Computed values

Sr5Al6 (space group P-6m2); r²SCAN; net magnetization: 0.00 μB/atom
Pt₈Cu (space group #139); r²SCAN; net magnetization: 0.00 μB/atom
HfSi2O6 (space group P42/mnm); r²SCAN; net magnetization: 0.00 μB/atom
GdCuAl₄ (space group #63); r²SCAN; net magnetization: 0.00 μB/atom